First-principles data

We ran DFT-r2SCAN on ordered Hf$_{0.2}$Ti$_{0.8}$Mn (space group P4/mmm, tetragonal) and found that its field gradient Vzz (Hf) is -10.3 ×10²¹ V/m², its field gradient's asymmetry (Hf) is 0.00, its quadrupole coupling size (Hf) is 836 MHz and its highest NQR line (Hf) is 179 MHz. When FeHBr$_{4}$ (space group Cc, monoclinic) is calculated with r2SCAN+U+rVV10, the field gradient Vzz (Fe) is -7.28 ×10²¹ V/m², the field gradient's asymmetry (Fe) is 0.81, the field gradient Vzz (H) is 0.56 ×10²¹ V/m², the field gradient's asymmetry (H) is 0.07, the quadrupole coupling size (H) is 0.039 MHz and the highest NQR line (H) is 0.030 MHz. We ran r2SCAN+U on Sc$_{2}$Cu$_{2}$Ge$_{4}$O$_{13}$ (space group P2$_{1}$/m, monoclinic) and found that its field gradient Vzz (Cu) is -13.7 ×10²¹ V/m², its field gradient's asymmetry (Cu) is 0.21, its quadrupole coupling size (Cu) is 72.8 MHz, its highest NQR line (Cu) is 36.7 MHz, its field gradient Vzz (Sc) is -3.06 ×10²¹ V/m² and its field gradient's asymmetry (Sc) is 0.82. When PtMg$_{2}$Ge (space group P2$_{1}$/m, monoclinic) is calculated with DFT-r2SCAN, the field gradient Vzz (Ge) is 8.99 ×10²¹ V/m², the field gradient's asymmetry (Ge) is 0.30, the quadrupole coupling size (Ge) is 42.6 MHz and the highest NQR line (Ge) is 7.05 MHz. We ran DFT-r2SCAN on SnGaGe$_{2}$ (space group I-42d, tetragonal) and found that its field gradient Vzz (Ge) is -4.13 ×10²¹ V/m², its field gradient's asymmetry (Ge) is 0.79, its quadrupole coupling size (Ge) is 19.6 MHz and its highest NQR line (Ge) is 3.09 MHz. When Li3PaGe2Se6 (space group C2/m) is calculated with DFT-r2SCAN, the field gradient Vzz (Pa) is 9.57 ×10²¹ V/m², the field gradient's asymmetry (Pa) is 0.17, the field gradient Vzz (Ge) is -0.71 ×10²¹ V/m², the field gradient's asymmetry (Ge) is 0.22, the quadrupole coupling size (Ge) is 3.39 MHz and the highest NQR line (Ge) is 0.563 MHz. When Co$_{2}$CdF$_{6}$ (space group P-31m, trigonal) is calculated with r2SCAN+U, the field gradient Vzz (Cd) is 0.21 ×10²¹ V/m², the field gradient's asymmetry (Cd) is 0.00, the field gradient Vzz (Co) is 9.62 ×10²¹ V/m², the field gradient's asymmetry (Co) is 0.00, the quadrupole coupling size (Co) is 97.7 MHz and the highest NQR line (Co) is 20.9 MHz. When Cs2AgBiBr6 (space group Fm-3m) is calculated with r2SCAN+rVV10, the field gradient Vzz (Cs) is 0.00 ×10²¹ V/m², the field gradient Vzz (Ag) is 0.00 ×10²¹ V/m², the field gradient Vzz (Bi) is 0.00 ×10²¹ V/m², the field gradient Vzz (Br) is 27.4 ×10²¹ V/m², the field gradient's asymmetry (Br) is 0.00 and the quadrupole coupling size (Br) is 204 MHz.